Simulation summary

## Co (P63/mmc), randomly placed interstitial H atoms, 6.2 per 100 lattice sites, begun with parallel moments
PBEsol results
typical distance from H to the nearest H: 3.30 Å
typical distance from H to the nearest Co: 1.76 Å
typical distance from Co to the nearest Co: 2.41 Å

## glassy InGaZnO4, Ga atom (bonded to 5 O; 3.94 Å from the defect) at an O vacancy holding one H (charge +1; as H on metal; the missing O was bonded to 2 In and 1 Ga; nearest metals Ga at 1.9 Å, In at 2.1 Å, In at 2.7 Å, In at 3.5 Å and In at 3.6 Å)
r2SCAN results
remark: not checked against measurements; a learned potential made the glass; without the cell's charged background, about 0.2 eV higher per unit of positive charge; with the core hole its sign may differ
initial-state Ga 1s binding-energy shift (relative to its element's mean in the defect-free film): 0.02 eV
initial-state Ga 1s binding-energy shift (relative to the same atom without the defect): -0.01 eV

## alpha-AlF3 (R-3c), Mo replacing Al (MoAl)
r2SCAN with HSE06 band edges results
remark: less sure for a partly filled d or f shell; the host's gap may be too narrow
transition level above valence band (+1/0): 4.59 eV
transition level below conduction band (+1/0): 5.92 eV
transition level above valence band (0/-1): 9.60 eV
transition level below conduction band (0/-1): 0.92 eV

## formation of MoO(OH)* and NH* from MoO(NH)(OH)* on the Mo/N-terminated (001) facet of β-phase Mo2N
harmonic transition-state theory on optB88-vdW//rev-vdW-DF2 results
remark: the same calculation in rev-vdW-DF2 missed its lab check on barriers
log10 of the forward rate constant in s⁻¹ (200 °C): 4.2
log10 of the forward rate constant in s⁻¹ (300 °C): 5.7
log10 of the forward rate constant in s⁻¹ (400 °C): 6.7
log10 of the backward rate constant in s⁻¹ (300 °C, per site at unit coverages): 1.6

## GaAs, vacancy-B pair (VGa–BGa), charge -3, atom: Ga with 4 As at 2.42 to 2.49 Å, 3.9 Å from the defect
HSE06 ΔSCF on r2SCAN geometries results
remark: such values missed their lab check, which had only other elements; one k-point can split like atoms by about 0.3 eV
core-level Ga 2p binding-energy shift (relative to the perfect crystal): -0.84 eV

## monoclinic (P21/c) ZrO2 with Zn on 3.12% of the cation sites and compensating vacancies on 1.56% of the O sites, clamped to the polar phase's (001) plane at -2% biaxial strain, in its own lowest orientation, one quasi-random Zr31ZnO63 cell
r2SCAN+rVV10 results
remark: not checked against measurements
mean static permittivity (at fixed strain): 18.7
static permittivity normal to the film (at fixed strain, with its long axis along the film's normal and its twofold axis in the film's plane): 16.1
mean optical permittivity: 4.87
lowest principal static permittivity (at fixed strain): 15.8
middle principal static permittivity (at fixed strain): 19.6
highest principal static permittivity (at fixed strain): 20.6

## gas-phase dissociative electron attachment e⁻ + GaMe2(OMe) → GaMe2⁻ + OCH3
r2SCAN-D4//ωB97X-D3(BJ) results
remark: not checked against measurements
thermochemical threshold energy at 0 K: 2.97 eV

## polar orthorhombic (Pca21) HfO2 with Al on 12.5% of the cation sites and compensating vacancies on 3.12% of the O sites, stress-free, one quasi-random Hf28Al4O62 cell, single domain, axis 1 the long one and 3 along the polarization as counted from fluorite
PBEsol results
remark: not checked against measurements; a more distorted form of the stress-free polar phase is lower; uncertain, as one strain is very soft
piezoelectric constant d33: -5.5 pm/V
piezoelectric constant d31: -8.0 pm/V
piezoelectric constant d32: -1.2 pm/V
piezoelectric constant d15: -5.4 pm/V
piezoelectric constant d24: 5.3 pm/V